When BaSe3 (barium triselenide) in P-42_1m, no. 113 is calculated with r2SCAN+rVV10, the ab-plane effective electron mass is 0.48 m_0 and the electron effective mass along [001] is 0.90 m_0.

We ran r2SCAN+U on CeCrZrO6 in P4_2nm, no. 102 and found that its ab-plane effective electron mass is 5.3 m_0 and its electron effective mass along [001] is 19 m_0.